Simulation summary

We ran r2SCAN ΔSCF on r2SCAN+rVV10 geometries on a surface Hf atom (bonded to 5 O and F, and to N of the adsorbate; 3.4 Å below the adsorbate-free surface's top heavy atom) beside intact adsorbed NF3 on amorphous HfO₂ surface with F at an areal density of 6.7 atoms/nm² (coverage 0.84 per nm²) (remark: its lab check passed, but had no case like this; one small patch, and a learned potential made the glass; the surface is metastable, as it has a lower form; its calibration, in a metal, may not carry over; at best metastable, as a reacted form is lower; less sure for a transition metal in a compound) and found that its Hf 4f7/2 binding energy (referenced to the vacuum level of the adsorbate-free surface, calibrated to one measured line) is 22.57 eV.